Li$_6$PbZnF$_{12}$ (space group R-3, no. 148)
functional: r2SCAN+rVV10
magnetic moment: 0.00 μB per atom

HfHgB (space group P-3m1, no. 164)
functional: r²SCAN
G-modulus: 59 GPa
Young modulus: 156 GPa

Cs$_3$Na$_2$Ti$_8$O$_{18}$ (space group Pm, no. 6)
functional: r²SCAN
incompressibility: 65 GPa

alpha-cadmium diphosphide
functional: r2SCAN+rVV10
magnetic moment: 0.00 μB per atom

Pb$_{12}$Ti$_{11}$TcO$_{35}$F (space group P1, no. 1)
functional: r²SCAN
atomic volume: 13.4 A^3/atom

NpS$_2$ (space group P-3m1, no. 164)
functional: r2SCAN+rVV10
calculated density: 6.12 g/cc
formation energy with respect to competing phases: 123 meV atom⁻¹
atomisation energy per atom: 5.42 eV/atom

K$_4$PtSn$_5$Ge$_4$ (space group I4mm, no. 107)
functional: r2SCAN+rVV10
atomic volume: 33.9 A^3/atom

Ti$_4$W$_8$Au$_3$ (space group I4/mmm, no. 139)
functional: r²SCAN
G-modulus: 102 GPa
Young modulus: 267 GPa